MACE-MPA-0 (machine-learned potential) gives In₃As₂Sb (Imm2, #44) (-3% uniaxial strain along [100]) an energy relative to the unstrained cell of 4.734 meV/atom and a uniaxial stress, positive in tension of -1.594 GPa.